Task: estimate the DFT-LDA result for AlB2Ga3N6 (#38).
Answer: theoretical energy gap 2.15 eV

Task: estimate the vdW-DF-C09 result for the zirconium niobium ruthenium silicide ZrNbRu2Si2 (#6) (P = 2 GPa).
Answer: theoretical energy gap 0.00 eV